At the DFT (r2SCAN) level, lithium difluorophosphate (LiPO2F2) (C2/c) shows an electron mass (at 3° from the normal to the ab plane) of 0.66 m_e, an electron mass (along b) of 0.67 m_e and an electron mass (at 3° from a) of 0.68 m_e. According to DFT (r2SCAN), Cs2RbAl3F12 (R-3m) has an electron mass (in the ab plane) of 0.47 m_e and an electron mass (along c) of 0.55 m_e. According to r2SCAN+U, Ba6Mn5O16 (Cmce) has an electron mass (along a) of 12 m_e and an electron mass (along c) of 32 m_e. According to r2SCAN+rVV10, CsS3 (P-1) has an electron mass (at 9° from the normal to the ac plane) of 1.1 m_e, an electron mass (at 9° from a) of 1.6 m_e and an electron mass (at 6° from c) of 5.1 m_e. According to r2SCAN+U, FeV2O6 (P1) has an electron mass (at 14° from the normal to the bc plane) of 2.8 m_e, an electron mass (at 11° from c) of 5.3 m_e and an electron mass (at 8° from the normal to the ac plane) of 17 m_e. At the r2SCAN+rVV10 level, Na2TmYTe4 (P2/m) shows an electron mass (along b) of 0.42 m_e, an electron mass (at 3° from a) of 0.43 m_e and an electron mass (at 3° from the normal to the ab plane) of 0.68 m_e. At the r2SCAN+rVV10 level, AgHg2O2(NO3) (Pnma) shows an electron mass (along b) of 0.40 m_e, an electron mass (along c) of 0.55 m_e and an electron mass (along a) of 2.1 m_e. According to DFT (r2SCAN), CaLa2ZrO6 (R-3) has an electron mass (in the ab plane) of 9.6 m_e and an electron mass (along c) of 6.7 m_e. At the r2SCAN+rVV10 level, AgBrF5 (P-1) shows an electron mass (along [101]) of 0.50 m_e. At the DFT (r2SCAN) level, sodium cadmium phosphate (NaCdPO4) (Pnma) shows an electron mass (along b) of 0.42 m_e, an electron mass (along a) of 0.43 m_e and an electron mass (along c) of 0.52 m_e. At the DFT (r2SCAN) level, Ba2Cu7(AsO4)6 (P-1) shows an electron mass (at 13° from [1−10]) of 14 m_e, an electron mass (at 33° from [111]) of 22 m_e and an electron mass (at 11° from [11−1]) of 28 m_e. According to r2SCAN+rVV10, C10H18N4O2 (P21212) has an electron mass (along b) of 3.5 m_e, an electron mass (along a) of 8.1 m_e and an electron mass (along c) of 44 m_e. At the r2SCAN+rVV10 level, Ru(CO)6(BF4)2 (I4/m) shows an electron mass (in the ab plane) of 12 m_e and an electron mass (along c) of 5.8 m_e. According to r2SCAN+rVV10, Tl3SmSb2Se6 (C2/m) has an electron mass (at 7° from [10−1]) of 0.12 m_e, an electron mass (along b) of 0.31 m_e and an electron mass (at 13° from [101]) of 0.34 m_e. According to r2SCAN+rVV10, InSnCl3 (R-3) has an electron mass (in the ab plane) of 1.1 m_e and an electron mass (along c) of 0.74 m_e. At the DFT (r2SCAN) level, BaMg(SeO4)2 (R-3) shows an electron mass (in the ab plane) of 0.53 m_e and an electron mass (along c) of 0.65 m_e. According to DFT (r2SCAN), Sr2PdHfO6 (P21/c) has an electron mass (normal to the ab plane) of 0.42 m_e, an electron mass (along a) of 0.62 m_e and an electron mass (along b) of 0.64 m_e. At the r2SCAN+rVV10 level, RbAs4O6F (P6/mmm) shows an electron mass (in the ab plane) of 1.3 m_e and an electron mass (along c) of 3.0 m_e. At the r2SCAN+U level, K2CeInBr8 (P2/m) shows an electron mass (along b) of 0.91 m_e, an electron mass (at 18° from [101]) of 1.8 m_e and an electron mass (at 17° from [10−1]) of 8.0 m_e. At the r2SCAN+rVV10 level, Pd2SBr2 (I4_1/amd) shows an electron mass (in the ab plane) of 1.4 m_e and an electron mass (along c) of 0.71 m_e. At the r2SCAN+U+rVV10 level, KVAsI6 (P312) shows an electron mass (in the ab plane) of 1.6 m_e and an electron mass (along c) of 0.93 m_e. At the r2SCAN+U level, Sr2Cu2FeAlO7 (Ima2) shows an electron mass (along c) of 2.6 m_e and an electron mass (along b) of 2.8 m_e. According to DFT (r2SCAN), ZnGa2GeN4 (I-42m) has an electron mass (in the ab plane) of 0.19 m_e and an electron mass (along c) of 0.18 m_e. According to r2SCAN+rVV10, C10H24GaN3 (P-1) has an electron mass (at 20° from a) of 1.1 m_e, an electron mass (at 4° from b) of 1.5 m_e and an electron mass (at 5° from the normal to the ab plane) of 3.2 m_e.